Computed values

An N atom (bonded to 2 C and Ti, and to Mg of the surface; N-C 1.46 Å, N-Ti 1.96 Å, N-surface Mg 2.36 Å) of intact adsorbed Ti(NMe2)4 on bare MgO(100) (coverage 0.71 per nm²) was studied in HSE06 ΔSCF on r2SCAN+rVV10 geometries (remark: its lab check passed, but had no case like this), where its N 1s core-level binding energy (CLBE, from the surface's pre-adsorption vacuum level, aligned to one measured peak) equals 402.81 eV.
the surface reaction Ta(NH3)F3(a) → Ta(NH2)F3(a) + H(a) on the N termination of ε-TaN(10-11) was studied in rev-vdW-DF2 (remark: this method missed its lab check), where its activation energy (Ea) relative to the adsorbed reactant state equals 0.78 eV.
the reaction CO* → C* + O* on Al/Ni-terminated NiAl(110) precovered with 4.3 CO per nm² (0.94 nm² cell) was studied in rev-vdW-DF2 (remark: not checked against measurements), where its energy of reaction with all species adsorbed separately equals -0.40 eV.
the gas-phase ion-pair formation e⁻ + Mo(NtBu)Me → Mo(NtBu)⁺ + CH3⁻ + e⁻ was studied in ωB97M-V//ωB97X-D3(BJ) (remark: not checked against measurements), where its thermochemical onset at 0 K equals 8.79 eV.